[rVV10] 1T-TiSSe, sheet, 3 monolayers: vacuum work function = 5.58 eV
[r2SCAN+SOC] ThPt2Si2 (P4/nmm), (100) face, slab thickness = 8.5 Å: vacuum work function = 4.10 eV